Formula	Symmetry	Case	Theory	Remark	Surface energy [J/m^2]	observed
(110) Ga₄Rh₅Fe surface	P4/mmm	4.2 Å thick layer	DFT-HSE06	doubtful: it includes the strain energy of another functional's geometry	1.8	-
(010) ZrO₂ surface	C2/m	10.4 Å thick layer	rigid-ion Morse (force field)	-	2.4	ZrO2 (monoclinic, P21/c): mean surface energy 3.4 J/m² (surface enthalpy, anhydrous surface, averaged over facets, calorimetry on nanoparticles)
(101) Hf₅Te₄ surface	I4/m	10.5 Å thick layer	HSEsol	doubtful: it includes the strain energy of another functional's geometry	1.3	-
Sc3BiTe2	Immm	(001) surface, 18.6 Å film	r2SCAN+SOC	doubtful: it includes the strain energy of another functional's geometry	0.7	-
(110) Ni₅ZrSc₄ surface	P4/mmm	4.4 Å thick layer	DFT-HSE06	doubtful: it includes the strain energy of another functional's geometry	1.3	-
(001) CaSe₂O₅ surface	C2/c	5.4 Å thick layer	r2SCAN+D3(BJ)	-	0.4	-
(100) orthorhombic InLiS₂ surface	-	10.3 Å thick layer	PET-OMat-S (machine-learned potential)	-	0.5	-
(100) MoW₅Ta surface	Fmm2	7.9 Å thick layer	MACE-MPA-0 (machine-learned potential)	-	3.7	-
(010) Pd₅Rh surface	Cmmm	11.6 Å thick layer	WC	doubtful: it includes the strain energy of another functional's geometry	1.9	-
Ba2Cu2BiS5	C2/m	(010) surface, 4.0 Å film	optB88-vdW	doubtful: it includes the strain energy of another functional's geometry	0.5	-
(101̄0) NiAgK₂Br₆ surface	R3̄	6.3 Å thick layer	DFT (LDA)	doubtful: it includes the strain energy of another functional's geometry	0.3	-
(112̄0) Sn₄CuAuPd₂ surface	P3̄m1	10.3 Å thick layer	HSEsol	doubtful: it includes the strain energy of another functional's geometry	1.1	-
(100) NbRb₂O₃F surface	I4mm	6.0 Å thick layer	DFT-HSE06	-	0.6	-
Ba2YNbO6	Fm-3m	(110) surface, 11.9 Å film	DFT-r2SCAN	-	1.4	-
(110) SnCuRhTi surface	F4̄3m	8.8 Å thick layer	PET-OMat-S (machine-learned potential)	-	1.2	-
(010) Al₂Ga₃PAs₄ surface	Cm	8.0 Å thick layer	PET-MAD-S 1.6 (machine-learned potential)	-	0.8	-
(001) AgBS₂ surface	P2₁	14.2 Å thick layer	DFT-r2SCAN	doubtful: this method may have relaxed the cell to another structure than the given one	0.3	-
(112̄0) Al₂C surface	P3̄m1	4.6 Å thick layer	DFT-HSE06	doubtful: it includes the strain energy of another functional's geometry	2.2	-
Cs2CaF4	I4/mmm	(001) surface, 14.7 Å film	DFT (LDA)	doubtful: it includes the strain energy of another functional's geometry	0.2	-
(112̄0) AlAg₆ surface	R3̄	11.3 Å thick layer	DFT-HSE06	doubtful: it includes the strain energy of another functional's geometry	0.9	-
(110) Rh₅Fe₄Mg surface	P4/mmm	4.2 Å thick layer	HSE03	doubtful: it includes the strain energy of another functional's geometry	2.0	-
(100) Zn₂Hg₂CdSe₅ surface	I4̄m2	6.3 Å thick layer	PET-OMat-S (machine-learned potential)	-	0.2	-
(101̄0) La₂BaSe₃ surface	P3̄m1	7.5 Å thick layer	DFT-HSE06	doubtful: it includes the strain energy of another functional's geometry	1.1	-
(010) Co₅V surface	Cmmm	10.5 Å thick layer	DFT (LDA)	doubtful: it includes the strain energy of another functional's geometry	3.3	-